Calculated properties

Within DFT (PBEsol), TlNa2Cl3 [#71] is found to have a bulk modulus of 24 GPa.

Within MACE-MPA-0 (machine-learned potential), GaRuMg [#47] is found to have a bulk modulus of 98 GPa.

Within DFT (PBEsol), AgSc3Lu2Se8 [#160] is found to have a bulk modulus of 63 GPa.

Within Stillinger-Weber (force field), Hg2SSe [I-42d] is found to have a bulk modulus of 59 GPa.

CdPb2Se3 [#164] was studied in DFT (PBEsol), where its bulk modulus equals 59 GPa.

Within PET-OMat-S (machine-learned potential), SnSc2P [#63] is found to have a bulk modulus of 80 GPa.

Within SevenNet-0+D3(BJ) (machine-learned potential), YNa3P2O8 [#12] is found to have a bulk modulus of 65 GPa.

Within hybrid DFT (HSE06), AlMnCo2 [#123] (remark: doubtful) is found to have a bulk modulus of 106 GPa.

Sn2Ni2CuAg3 [#38] was studied in SevenNet-0 (machine-learned potential), where its bulk modulus equals 88 GPa.

Within LC-ωPBE, Na2K3RbSb2 [#156] is found to have a bulk modulus of 17 GPa.

TaTiW8 [P-1] was studied in PET-OMAD-S (machine-learned potential), where its bulk modulus equals 260 GPa.

Ir2TaMg [#47] was studied in hybrid DFT (HSE06), where its bulk modulus equals 199 GPa.